Compound; Case; Method; Remark; Result
substitutional Si on an Hf site near the amorphous HfO2/amorphous SiO2 interface; layer: amorphous HfO2, distance from interface 2: 0.3 Å, bonded atoms: 7 O; HISS; "one site in one model; involves a charge at which the stack's own anions bond to each other; not converged with the cell's size; the same calculation in HSE06 missed its lab check"; effective U for charge state +1 -1.14 eV
rock-salt-structured CaO with Ca-site Mg substitution (4 in 16 f.u.); a single stress-free quasirandom cell with Cm symmetry, pseudocubic lattice constants a ≤ b ≤ c; DFT-LDA; not checked against measurements; "cell parameter a 4.583 Å; b-axis length 4.583 Å; c-axis length 4.606 Å; formula-unit volume 24.19 Å³; largest absolute difference between a cell angle and 90° 0.1 deg"
an intermediate of the gas-phase reaction CoCp(CO)2 + Si(OCH3)(OSiH3)3 → Co(CH3O)(CO)2 + Si(OSiH3)3(cyclo[CHCHCHCHCH]); "singlet, with both the old and the new bonds; second reactant: a molecular model of a methoxy group; surface modeled: silica"; r2SCAN-D4//ωB97X-D3(BJ); not checked against measurements; ΔH_298 with respect to the isolated reactants 175.0 kJ/mol
otherwise clean (110)-oriented InAs surface; "reaction AsH2* + H* → AsH* + H2(g) (elimination from an adsorbed fragment; the group's H leaves with the other site's H, and its As atom bonds to that site) at two bonded surface atoms (In-AsH2 and As-H), 1.57 nm² supercell"; HSE06-D3(BJ)//r2SCAN+rVV10; "not checked against measurements; the surface rearranged as it relaxed"; "ΔE_rxn (separated products) 0.69 eV; energy of reaction to the adsorbed products (desorption not included) 0.59 eV; energy of desorption of the gaseous product 0.10 eV"